Simulation summary

SiH₃Cl(ads) → SiH₂Cl(ads) + H(ads) on Si-terminated PtSi(011), axes b < a < c, at an Pt precoverage of 17.7 nm⁻², slab cell with a surface area of 1.58 nm² by harmonic transition-state theory on rev-vdW-DF2 (remark: this method missed its lab check on clean surfaces' barriers; an adsorbed state may be short-lived; it may split as it lands; the path may rise further; only an estimate, as no saddle converged; further bonds break past the saddle) => log10 of the forward rate constant in s⁻¹ at 200 °C 12.8, log10 of the forward rate constant in s⁻¹ at 300 °C 12.7, log10 of the forward rate constant in s⁻¹ at 400 °C 12.6
Ge DB backed by three Ge atoms near the Ge(001)/HfO₂ interface, 0.6 Å into the Ge from interface 1, the upper (001) face of Ge against HfO2, total charge 0, reaction: Ge• + HCl → Ge-Cl + H by DFT (r2SCAN) (remark: one path at one site in one model; the released atom ends up bonded, not free; an end point may not be fully relaxed; the path dips below its start; not checked against measurements) => energy of reaction (final minus initial state) 0.08 eV